First-principles data

We ran detailed balance with unit sticking on rev-vdW-DF2 on C₆H₆/Mo(110) (remark: this method missed its lab check on binding energies) and found that its log₁₀ of the desorption rate coefficient in s⁻¹ at 200 °C is -10.3, its log₁₀ of the desorption rate coefficient in s⁻¹ at 300 °C is -5.6 and its log₁₀ of the desorption rate coefficient in s⁻¹ at 400 °C is -2.4.
We ran detailed balance with unit sticking on rev-vdW-DF2 on CH₂C(OH)CHCO/Ru(0001) (remark: this method missed its lab check on binding energies) and found that its log₁₀ of the desorption rate coefficient in s⁻¹ at 200 °C is -17.4, its log₁₀ of the desorption rate coefficient in s⁻¹ at 300 °C is -10.9 and its log₁₀ of the desorption rate coefficient in s⁻¹ at 400 °C is -6.4.
When AlH₂(CH₃) on Al/Sc-terminated Al₃Sc(111) is calculated with detailed balance with unit sticking on r2SCAN+rVV10//rev-vdW-DF2 (remark: the same calculation in rev-vdW-DF2 missed its lab check on binding energies; some starts fell apart, so it may be short-lived), the log₁₀ of the desorption rate coefficient in s⁻¹ at 200 °C is -5.7, the log₁₀ of the desorption rate coefficient in s⁻¹ at 300 °C is -1.8 and the log₁₀ of the desorption rate coefficient in s⁻¹ at 400 °C is 0.9.
When atomic I adsorbed on Si-terminated C49-TiSi2(021) (axes a < c < b) is calculated with detailed balance with unit sticking on RPBE//rev-vdW-DF2 (remark: the same calculation in rev-vdW-DF2 missed its lab check on binding energies), the log₁₀ of the desorption rate coefficient in s⁻¹ at 200 °C is -9.0, the log₁₀ of the desorption rate coefficient in s⁻¹ at 300 °C is -5.0 and the log₁₀ of the desorption rate coefficient in s⁻¹ at 400 °C is -2.1.
We ran detailed balance with unit sticking on RPBE//rev-vdW-DF2 on CH₂CHCHCO/Rh(111) (remark: the same calculation in rev-vdW-DF2 missed its lab check on binding energies) and found that its log₁₀ of the desorption rate coefficient in s⁻¹ at 200 °C is 4.7, its log₁₀ of the desorption rate coefficient in s⁻¹ at 300 °C is 7.2 and its log₁₀ of the desorption rate coefficient in s⁻¹ at 400 °C is 9.0.
When SiF₄ on Si/Ti-terminated Ti₅Si₃(0001) is calculated with detailed balance with unit sticking on rev-vdW-DF2 (remark: this method missed its lab check on binding energies; the program warned about an electronic state), the log₁₀ of the desorption rate coefficient in s⁻¹ at 200 °C is 1.2, the log₁₀ of the desorption rate coefficient in s⁻¹ at 300 °C is 3.8 and the log₁₀ of the desorption rate coefficient in s⁻¹ at 400 °C is 5.6.
We ran detailed balance with unit sticking on rev-vdW-DF2 on CH₃I adsorbed on the Si-terminated TaSi₂(101̄2) surface (remark: this method missed its lab check on binding energies) and found that its log₁₀ of the desorption rate coefficient in s⁻¹ at 200 °C is 9.4, its log₁₀ of the desorption rate coefficient in s⁻¹ at 300 °C is 10.4 and its log₁₀ of the desorption rate coefficient in s⁻¹ at 400 °C is 11.0.
When CH₄ adsorbed on the Si-terminated CoSi₂(111) surface is calculated with detailed balance with unit sticking on optB88-vdW//rev-vdW-DF2 (remark: the same calculation in rev-vdW-DF2 missed its lab check on binding energies), the log₁₀ of the desorption rate coefficient in s⁻¹ at 200 °C is 10.7, the log₁₀ of the desorption rate coefficient in s⁻¹ at 300 °C is 10.8 and the log₁₀ of the desorption rate coefficient in s⁻¹ at 400 °C is 10.8.